First-principles data

Calculations on CaGa2SiO6 (C2/c, no. 15) with DFT-r2SCAN yield an energy above hull of 73 meV/atom, a cohesive energy of 5.57 eV/atom and a density of 3.99 g/cm³.
Calculations on Rb4SnBr6 (R-3c, no. 167) with r2SCAN+rVV10 yield a mean Bader basin volume (Rb) of 28.8 Å³, a mean Bader basin volume (Sn) of 22.8 Å³ and a mean Bader basin volume (Br) of 42.6 Å³.